Computed values

[DFT-r2SCAN] CrScC2(10-11) surface in P6_3/mmc, #194: surface energy = 2.23 J/m2
[r2SCAN+rVV10] Sc2PdS in Cmcm: volume = 18.2 Å³/atom
[DFT-r2SCAN] Zr3YN4 in Cmmm, #65: phonon-limited resistivity at 300 K along the best direction in r2SCAN = 17.21 μΩ cm, ratio of the highest to the lowest resistivity by direction in r2SCAN = 1.05, phonon-limited resistivity at 77 K by Ziman's formula = 1.54 μΩ cm, rise of the phonon-limited resistivity with temperature at 300 K in r2SCAN = 0.434 % per K, Drude lifetime of the electrons at 300 K in r2SCAN = 6.0 fs, plasma energy in r2SCAN = 6.81 eV
[DFT-r2SCAN] Lu3Sb5O12 in I-43m: density = 7.25 g/cm³, energy above competing phases = -39 meV/atom, cohesive energy = 5.37 eV/atom
[r2SCAN+rVV10] Ag2SiSeS2 in Cmc21, (310) surface (remark: perhaps lowered by a distortion): surface energy = 0.43 J/m2
[DFT-r2SCAN] Zr4Ga5 in I4/mmm, (112) surface: surface energy = 1.70 J/m2
[DFT-HSE06] Mg3Hg2Se5 in I-4m2: calculated band gap = 1.45 eV
[r2SCAN+rVV10] AlZnON in Pmc2_1, #26: energy of formation = -1.74 eV/atom
[HSEsol] Ti2AlO5 in Cmcm, #63: energy of formation = -3.22 eV/atom
[DFT-r2SCAN] C40 TaSi2: density = 9.12 g/cm³, energy above competing phases = -99 meV/atom, cohesive energy = 6.20 eV/atom, states at Fermi level = 0.31 per eV per atom; vs expt.: density = 9.1 g/cm³ (ceramic, 298 K)
[r2SCAN+rVV10] TlPbCuAs2S5 in P-1, (111) surface: ionization energy = 4.92 eV
[r2SCAN+rVV10] Zn2MgTe3 in Imm2, #44: calculated band gap = 2.15 eV